First-principles data

[r2SCAN+rVV10] α-cristobalite SiO2(101) with 2.4 OSiMe3 and 2.4 OH per nm², surface O atom (bonded to H and Si, and to Al of the adsorbate; 3.4 Å below the adsorbate-free surface's top heavy atom) beside intact adsorbed AlEt3, coverage 0.61 per nm² (remark: one of several forms of this termination): O–H bond length = 0.97 angstrom, O–Si bond length = 1.67 angstrom, O–Al bond length to the adsorbate = 2.00 angstrom